Computed values

hybrid DFT (HSE06) gives Pt₃Cu₂ (R-3m) a ΔE_f of -0.10 eV per atom.
PET-OMat-S (machine-learned potential) predicts that MoPdCoNiGe₂ (P4mm) ((1,1) superlattice) has a ΔE_f of -0.18 eV per atom.
hybrid DFT (HSE06) gives Fe3Pt4Ni (I4/mmm) (remark: doubtful: it includes the strain energy of another functional's geometry) a ΔE_f of -0.49 eV per atom.
DFT (PBEsol) predicts that TiRhCu₂Ni₂ (P-4m2) ((2,2) superlattice) has a ΔE_f of -0.25 eV per atom.
DFT (PBEsol) predicts that Y2Ir2Zn (Immm) has a ΔE_f of -0.74 eV per atom.
DFT (r2SCAN) predicts that CoNiAu₂Cu₂In₂ (Pmmm) ((2,2) superlattice) (remark: not the ground state) has a ΔE_f of -0.01 eV per atom.
DFT-LDA predicts that Ca2Sn2AsP (P4mm) (remark: doubtful: it includes the strain energy of another functional's geometry) has a ΔE_f of -0.78 eV per atom.
PET-OMat-S (machine-learned potential) predicts that Tl₂K₂SeS (Pmc2₁) ((1,1) superlattice) has a ΔE_f of -0.75 eV per atom.
MACE-MPA-0 (machine-learned potential) gives FePdNi₄ (P-3m1) ((1,1) superlattice) a ΔE_f of 0.05 eV per atom.
mBEEF gives Ta₂VMn (P4/mmm) (remark: doubtful: it includes the strain energy of another functional's geometry) a ΔE_f of -0.07 eV per atom.
DFT (PBEsol) gives Ca₂AgO₃ (C2/m) a ΔE_f of -2.09 eV per atom.
DFT (r2SCAN) predicts that Pb₃Se₂I₂ (C2/m) has a ΔE_f of -0.77 eV per atom.
hybrid DFT (HSE06) gives PdAg₂Au₂ (Pmmn) ((2,2) superlattice) (remark: doubtful: it includes the strain energy of another functional's geometry) a ΔE_f of -0.10 eV per atom.
HSE06+D3(BJ) gives HfTiSeTe₃ (Pm) (remark: doubtful: it includes the strain energy of another functional's geometry) a ΔE_f of -0.98 eV per atom.
mBEEF gives Sc₂Ni₈ZnAu (P-4m2) ((2,2) superlattice) (remark: doubtful: it includes the strain energy of another functional's geometry) a ΔE_f of -0.42 eV per atom.
DFT (PBEsol) gives Sc₂GeTe (R-3m) a ΔE_f of -1.07 eV per atom.
MS2 predicts that MnCo₃Ga₄ (P4/mmm) (remark: doubtful) has a ΔE_f of -0.29 eV per atom.
r2SCAN+D3(BJ) gives InGaAl₂Sb₂As₂ (P2) ((1,1) superlattice) (remark: doubtful: it includes the strain energy of another functional's geometry) a ΔE_f of 0.02 eV per atom.
DFT (r2SCAN) predicts that FeCo₃Al₂ (P4/mmm) (remark: doubtful: it includes the strain energy of another functional's geometry) has a ΔE_f of -0.45 eV per atom.
PET-OMAD-S (machine-learned potential) gives Ta₂Mo₃W₃ (Pmmm) ((1,1) superlattice) a ΔE_f of -0.09 eV per atom.
WC gives CaMgGeSiN4 (I-4) (1 + 1 superlattice) (remark: doubtful: it includes the strain energy of another functional's geometry) a ΔE_f of -1.15 eV per atom.
vdW-DF3-opt2 predicts that VPdPt (Pmmn) ((2,2) superlattice) has a ΔE_f of -0.43 eV per atom.
revTPSS predicts that ScTiCuAl₃ (P-6m2) ((2,2) superlattice) (remark: doubtful: it includes the strain energy of another functional's geometry) has a ΔE_f of -0.36 eV per atom.
DFT (r2SCAN) predicts that Sc₄Mn₂Fe₂Si₃Ge (Pm) ((4,4) superlattice) has a ΔE_f of -0.63 eV per atom.
vdW-DF-cx gives ScInO₃ (R3c) a ΔE_f of -2.82 eV per atom.
DFT (PBEsol) predicts that Fe₂Ni₅Pd₅ (Pmmm) ((1,1) superlattice) has a ΔE_f of -0.03 eV per atom.
SCAN+rVV10 predicts that Zn₂STe (I-42d) (remark: doubtful: it includes the strain energy of another functional's geometry) has a ΔE_f of -0.67 eV per atom.
DFT-LDA predicts that Rb₂AgCuTe₂ (P-6m2) (remark: doubtful: it includes the strain energy of another functional's geometry) has a ΔE_f of -0.52 eV per atom.
BLYP predicts that IrGa₂ (C2/m) (remark: doubtful: it includes the strain energy of another functional's geometry) has a ΔE_f of -0.27 eV per atom.
DFT (r2SCAN) gives Ti₂PdIrSiGe (Pm) ((1,1) superlattice) a ΔE_f of -0.85 eV per atom.
AM05 gives RuBC (Pmm2) (1 + 1 superlattice) (remark: doubtful: it includes the strain energy of another functional's geometry) a ΔE_f of 0.37 eV per atom.
DFT (r2SCAN) predicts that CoNiCuAl₃ (Pmma) ((2,2) superlattice) (remark: doubtful: it includes the strain energy of another functional's geometry) has a ΔE_f of -0.51 eV per atom.